formula & symmetry & method & maximum dynamically screened moment of a d shell in the paramagnetic state [μ_B] & max. instantaneous d moment [μ_B] & quasiparticle mass enhancement factor m*/m$_b$ \\
\hline
PtPdRh2O4 & P2/m & PBEsol+DMFT & 0.157 & 1.030 & 1.182 \\